Computed values

polar orthorhombic (Pca21) HfO₂ with Mg on 6.25% of the cation sites and compensating vacancies on 3.12% of the O sites, clamped to the polar phase's (111) plane at +2% biaxial strain, in its own lowest orientation, one quasi-random Hf30Mg2O62 cell by DFT (LDA) (remark: not checked against measurements) -> shortest axis of the pseudocubic unit cell 5.024 Å, pseudocubic lattice parameter b_pc, with a_pc ≤ b_pc ≤ c_pc 5.062 Å, largest of the three pseudocubic cell lengths 5.155 Å
o-ZrO₂ (Pca2₁, polar), clamped to the polar phase's (101) plane at -1% biaxial strain, in its own lowest orientation by DFT-r2SCAN (remark: not checked against measurements) -> shortest axis of the pseudocubic unit cell 5.021 Å, pseudocubic lattice parameter b_pc, with a_pc ≤ b_pc ≤ c_pc 5.094 Å, largest of the three pseudocubic cell lengths 5.284 Å
t-ZrO₂:Tm (P42/nmc) with 6.25% Tm on the cation sublattice and 1.56% charge-compensating V_O on the O sublattice, stress-free, one quasi-random Zr30Tm2O63 cell by DFT-r2SCAN (remark: not checked against measurements) -> shortest axis of the pseudocubic unit cell 5.106 Å, pseudocubic lattice parameter b_pc, with a_pc ≤ b_pc ≤ c_pc 5.110 Å, largest of the three pseudocubic cell lengths 5.204 Å
Y:HfO₂ in the antipolar Pbca phase, 6.25 cation% Y, with compensating V_O on 1.56% of O sites, clamped to the polar phase's (001) plane at +2% biaxial strain, in its own lowest orientation, one quasi-random Hf30Y2O63 cell by DFT (LDA) (remark: not checked against measurements) -> shortest axis of the pseudocubic unit cell 4.902 Å, pseudocubic lattice parameter b_pc, with a_pc ≤ b_pc ≤ c_pc 5.092 Å, largest of the three pseudocubic cell lengths 5.298 Å